Computed values

Task: estimate the revTPSS result for a neutral Zn vacancy in ZnN2O6 [Pa-3] (36-atom cell).
Answer: net spin moment of the cell 2 μB and largest spin moment on one atom 0.106 μB

Task: estimate the r²SCAN+D4 result for a neutral vacant As site (Va(As)) (next to 3 Al and 1 Ga) in Ga3Al2P2As3 [Cm] (30-atom cell).
Answer: net spin moment of the cell 1 μB and largest spin moment on one atom 0.124 μB

Q: What does r²SCAN give for a neutral vacant N site (Va(N)) (site 3 of 8) in Sc4InGa3N8 (scandium indium gallium nitride) [P3m1] (48-atom cell) (remark: doubtful: the moment doesn't fit the electron count, so bands are partly filled on this k-mesh)?
A: The net spin moment of the cell is 0.846 μB and the largest spin moment on one atom is 0.067 μB.

Task: estimate the LMBJ result for a F dopant on an O site (F(O)) (site 1 of 2) in β-RbCO2 (1 in 16).
Answer: net spin moment of the cell 1 μB and largest spin moment on one atom 0.345 μB